First-principles data

| formula | symmetry | system | functional | result |
|---|---|---|---|---|
| Zn2AlO2N | Pca21 | - | DFT-HSE06 | calculated electronic band gap 3.1 eV |
| Gd2Se5Sn | Pbam | - | DFT-r2SCAN | theoretical density 7.02 g cm⁻³; energy relative to competing phases 20 meV atom⁻¹; cohesive energy 4.47 eV per atom |
| FeLi7O24Ta8 | P1 | - | HSEsol | theoretical density 7.85 g cm⁻³; energy relative to competing phases 129 meV atom⁻¹ |
| AuC2Hf4N | R-3m | - | DFT-PBEsol | bulk modulus B0 212 GPa |
| Sc4Sb3 | I-43d | (411) surface | r²SCAN+rVV10 | surface energy γ 1.2 J/m² |
| AsBiPb2Te2 | C2/c | neutral V_Te defect | r²SCAN+rVV10 | M_tot(with vacancy) − M_tot(pristine) 0.00 μ_B |
| Ce4AsS3 | I4/mmm | - | DFT-PBEsol | heat of formation -1.9 eV per atom |
| GeMnRh | Pnma | - | DFT-r2SCAN | heat of formation -0.5 eV per atom |